Computed values

clean Ru(0001), reaction Ru(dmpd)2 → C14H21Ru* + H* (by C-H scission; Ru(dmpd)2 = bis(2,4-dimethylpentadienyl)ruthenium) at a full inhibitor layer of butanethiol (bound by BuSH → C4H9S* + ½ H2; 5.7 per nm²), 1.57 nm² supercell
functional: r²SCAN+rVV10
remark: not checked against measurements; a surface atom is drawn up, over an unknown barrier; from a constrained structure, not a true saddle
transition-state energy (relative to the separated reactants): 5.80 eV
activation barrier (from the adsorbed state): 6.35 eV
shift of the transition-state energy by the inhibitor (inhibited less uninhibited surface, each at its best site): 9.45 eV

clean W(110), reaction Mo(NtBu)2(NMe2)2 → Mo(NtBu)2(NMe2)* + NMe2* (Mo(NtBu)2(NMe2)2 = bis(tert-butylimido)bis(dimethylamido)molybdenum) at a full inhibitor layer of trimethoxy(propyl)silane (bound by Si(nPr)(OMe)3 → SiC5H13O2* + CH2O* + ½ H2; 2.0 per nm²), less one molecule per cell,, 1.48 nm² supercell
functional: rev-vdW-DF2//r²SCAN+rVV10
remark: not checked against measurements; a higher saddle may lie on the way; an unconfirmed saddle; the reference layer relaxed to a lower form
transition-state energy (relative to the separated reactants): -0.91 eV
activation barrier (from the adsorbed state): 0.44 eV
shift of the transition-state energy by the inhibitor (inhibited less uninhibited surface, each at its best site): 3.84 eV

clean Mo(110), reaction Mo(cht)(CO)3 → Mo(cht)(CO)2* + CO* (Mo(cht)(CO)3 = tricarbonyl(cycloheptatriene)molybdenum) at a full inhibitor layer of acetylacetone (enol) (bound by Hacac → C5H7O2* + ½ H2; 3.3 per nm²), 1.54 nm² supercell
functional: r²SCAN+rVV10
remark: not checked against measurements; from a constrained structure, not a true saddle
transition-state energy (relative to the separated reactants): 3.12 eV
activation barrier (from the adsorbed state): 3.81 eV
shift of the transition-state energy by the inhibitor (inhibited less uninhibited surface, each at its best site): 8.73 eV

borophosphosilicate glass with three B and two P to 14 Si (modelled as Si28B6P4O75), reaction B-O + H2 → B-H + H-O of one molecule with one B-O bond, mean over 3 typical bonds
functional: r²SCAN on r²SCAN+rVV10 geometries
remark: barely checked against measurements; the glass is a bond-switching model; probably about 0.2 eV too low, to judge by coupled cluster on molecules; at some sites the attacked bond doesn't fully break
transition-state energy (relative to the free gas and the empty glass): 2.22 eV
activation barrier (from the molecule's lowest state beside the bond): 2.23 eV